First-principles data

vdW-DF-C09 predicts that Ir$_{2}$SnPb (space group Amm2, no. 38) (remark: doubtful: it includes the strain energy of another functional's geometry) has a mixing energy relative to IrSn and IrPb in the P63/mmc structure of 5.249 meV atom⁻¹.